Compound & Symmetry & System & Functional & DFT-PBEsol per-axis ⟨u²⟩^(1/2) of Be at T = 298 K [angstrom] \\
\hline
cubic intermetallic ZrRh2Be & #225 & element: Be & PBEsol, harmonic & 0.105 \\